Simulation summary

- (010)-oriented monoclinic HfO₂ between two (001)-oriented TiN electrodes with O added at an areal density of 3.7 nm⁻², Ti atom (bonded to 5 N at 2.02 to 2.21 Å and 1 H at 2.10 Å; bonded to the added H; in the electrode's outer plane) at H on O's site (2.0 Å into the monoclinic HfO2(010) from the electrode's outer plane) in a stack: LAK ΔSCF on r2SCAN geometries (remark: atoms' shifts narrowly missed their lab check; one small model of the interface) Ti 2p binding energy shift with respect to the same atom without the defect -0.47 eV